First-principles data

bare TiN(100), band of the umbrella of CH3 bonded to Si (3 modes per cell) at the reacting site after the step SiMe3Cl → SiMe3* + Cl*, 1.2 nm² cell | r²SCAN+rVV10 (remark: not checked against measurements; the product may have lower forms) | per-cell infrared absorption intensity for light polarized normal to the surface 14 km/mol
wurtzite GaN co-doped with Ca (8.33% of cation sites) and Ti (8.33% of cation sites), (0001)-oriented film at +2% epitaxial strain, biaxial, one Ga40Ca4Ti4N48 special quasirandom structure, uniform switching through the hexagonal layered (h-BN-type) phase | LDA (remark: the same calculation in r2SCAN+rVV10 missed its lab check; real films switch at far lower fields) | intrinsic switching field from the maximum slope of the energy path, forward 28.0 MV/cm | backward intrinsic coercive field (maximum-slope estimate from the switching path) 26.6 MV/cm